Simulation summary

We ran HSE06 hybrid DFT on silica (SiO2) (Im-3m, No. 229) and found that its theoretical width of the largest electronic gap close to EF is 7.265 eV and its theoretical electronic gap between occupied and empty levels is 7.265 eV. As measured, SiO2 (phase not stated) has a band gap of 9.0 eV (indirect).
When the As(N) defect (site 1 of 4) in Ba2TaN3 (C2/c, No. 15) (1 out of 12) is calculated with DD-r²SCANH, the theoretical width of the largest electronic gap close to EF is 2.870 eV and the theoretical electronic gap between occupied and empty levels is 2.870 eV.
We ran r2SCAN meta-GGA on CaC2-III (C2/m) and found that its theoretical width of the largest electronic gap close to EF is 2.620 eV and its theoretical electronic gap between occupied and empty levels is 2.620 eV.
When the Sn(Si) defect (site 2 of 2) in AuSiAs (P1, No. 1) (1 out of 12) is calculated with HSE06 hybrid DFT, the theoretical width of the largest electronic gap close to EF is 0.740 eV and the theoretical electronic gap between occupied and empty levels is 0.740 eV.
We ran HSE06 hybrid DFT on the neutral P(Be) defect in Sr2BeP2 (Cmc2_1, No. 36) (30 atoms per supercell) and found that its theoretical width of the largest electronic gap close to EF is 0.621 eV and its theoretical electronic gap between occupied and empty levels is 0.000 eV.
We ran DD-RSH-CAM on the Ge(N) defect in w-aluminum nitride (1 out of 24) (remark: doubtful: the run may have ended in a false, metastable or unconverged electronic or spin state) and found that its theoretical width of the largest electronic gap close to EF is 2.637 eV and its theoretical electronic gap between occupied and empty levels is 0.000 eV. As measured, undoped AlN (wurtzite, P63mc) has a band gap of 6.1 eV (0 K).
When the neutral Cu(i) defect in In4AlPSb4 (Cm, No. 8) (30 atoms per supercell) is calculated with HSE06 hybrid DFT, the theoretical width of the largest electronic gap close to EF is 0.510 eV and the theoretical electronic gap between occupied and empty levels is 0.000 eV.
When Sn2Ge3Si7 (Pm, No. 6) is calculated with DFT (PBEsol), the theoretical width of the largest electronic gap close to EF is 0.265 eV and the theoretical electronic gap between occupied and empty levels is 0.265 eV.
When Mg6VZnO8 (P4/mmm) is calculated with HSEsol (remark: doubtful), the theoretical width of the largest electronic gap close to EF is 1.705 eV.
We ran r2SCAN meta-GGA on Ga5AlP4Sb2 (Pmm2) and found that its theoretical width of the largest electronic gap close to EF is 0.692 eV and its theoretical electronic gap between occupied and empty levels is 0.692 eV.
When the Ga(Al) defect in lanthanum aluminate (LaAlO3) (Imma, No. 74) (1 out of 12) is calculated with HSE06 hybrid DFT, the theoretical width of the largest electronic gap close to EF is 5.255 eV and the theoretical electronic gap between occupied and empty levels is 5.255 eV. In the lab, undoped LaAlO3 (perovskite) shows a band gap of 5.6 eV (d-state bandgap).
We ran HSE06 hybrid DFT on SnGe5Te6 (Cm) and found that its theoretical width of the largest electronic gap close to EF is 0.744 eV and its theoretical electronic gap between occupied and empty levels is 0.744 eV.
When the neutral Ga(In) defect (site 2 of 3) in In3Ga2As4Sb (Cm, No. 8) (30 atoms per supercell) is calculated with GW (G0W0@r²SCAN), the theoretical width of the largest electronic gap close to EF is 0.371 eV and the theoretical electronic gap between occupied and empty levels is 0.371 eV.
When YSc2In3N6 (Cm, No. 8) is calculated with HSE06 hybrid DFT, the theoretical width of the largest electronic gap close to EF is 2.065 eV and the theoretical electronic gap between occupied and empty levels is 2.065 eV.
When CsKCd2Sb2 (P-3m1, No. 164) is calculated with DD-r²SCANH, the theoretical width of the largest electronic gap close to EF is 0.849 eV and the theoretical electronic gap between occupied and empty levels is 0.849 eV.
When P2WO8 (P-1, No. 2) is calculated with optB88-vdW, the theoretical width of the largest electronic gap close to EF is 2.070 eV and the theoretical electronic gap between occupied and empty levels is 2.070 eV.
We ran HSE06 hybrid DFT on the Re(In) defect in CuAu-type copper indium sulfide (1 out of 8) (remark: doubtful) and found that its theoretical width of the largest electronic gap close to EF is 0.735 eV. In the lab, undoped CuInS2 (chalcopyrite, I-42d) shows a band gap of 1.53 eV.
When TiMnO4 (P21/c) is calculated with DD-PBE0, the theoretical width of the largest electronic gap close to EF is 1.516 eV, the theoretical electronic gap between occupied and empty levels is 1.516 eV and the largest local spin magnetic moment μ_spin is 2.531 μ_B.
We ran DD-RSH-CAM on Pb8S3Se3Te2 (Pm, No. 6) (remark: doubtful: the cell's symmetry or starting geometry may have kept it from a lower structure) and found that its theoretical width of the largest electronic gap close to EF is 0.697 eV and its theoretical electronic gap between occupied and empty levels is 0.697 eV.
When the neutral V(Zn) defect (site 1 of 2) in CdHgZnSe3 (P1, No. 1) (24 atoms per supercell) is calculated with DFT (PBEsol), the theoretical width of the largest electronic gap close to EF is 0.299 eV and the theoretical electronic gap between occupied and empty levels is 0.000 eV.
When the Bi(Sb) defect in pyrochlore calcium pyroantimonate (1 out of 8) is calculated with HISS (remark: doubtful), the theoretical width of the largest electronic gap close to EF is 1.639 eV. As measured, undoped Ca2Sb2O7 (weberite, Imma) has a band gap of 3.9 eV.
We ran HSE06 hybrid DFT on the neutral H(i) defect in LiLuTe2 (P-3m1, No. 164) (36 atoms per supercell) and found that its theoretical width of the largest electronic gap close to EF is 1.851 eV and its theoretical electronic gap between occupied and empty levels is 0.000 eV.
When the neutral V(P) defect (site 2 of 3) in Ga3Al3P5As (P2, No. 3) (24 atoms per supercell) is calculated with r2SCAN meta-GGA, the theoretical width of the largest electronic gap close to EF is 0.563 eV and the theoretical electronic gap between occupied and empty levels is 0.000 eV.
When AlSCl (P21/m) is calculated with RS-DDH, the theoretical width of the largest electronic gap close to EF is 6.070 eV and the theoretical electronic gap between occupied and empty levels is 6.070 eV.